1. a-InGaZnO4 obtained at a quenching rate of 3 K ps⁻¹, Ga atom (bonded to 4 O; 3.82 Å from the defect) at an O vacancy (charge +2; the missing O was bonded to 1 In, 1 Ga and 1 Zn; nearest metals Zn at 2.3 Å, Zn at 2.8 Å, Ga at 3.0 Å, Ga at 3.0 Å and In at 3.2 Å): LAK on r2SCAN geometries (remark: such values missed their lab check; a learned potential made the glass) ⁷¹Ga quadrupole coupling C_Q (eQV_zz/h) -16.1 MHz